NiCoSe2 (P-3m1) was studied in PBE, where its E_f equals -0.18 eV/atom.

AlWF6 (P-1, #2) was studied in r²SCAN+U, where its E_f equals -3.07 eV/atom.

CuS (F-43m, #216) was studied in r²SCAN+rVV10, where its E_f equals -0.28 eV/atom. Measurements on CuS (hexagonal, P63/mmc) find a formation enthalpy of -53 kJ/mol.

LiInS2 (Cm, #8) was studied in r2SCAN, where its E_f equals -1.12 eV/atom.

Al2SiCN2 (Cmc2_1, #36) was studied in r2SCAN, where its E_f equals -1.10 eV/atom.

MgZn2N2 (P-3m1) was studied in r²SCAN+rVV10, where its E_f equals -0.37 eV/atom.

Within r2SCAN, Na2MgC4 (P-4m2, #115) is found to have an E_f of 0.19 eV/atom.

Within r2SCAN, Ta4W3 (I4/mmm) is found to have an E_f of -0.09 eV/atom.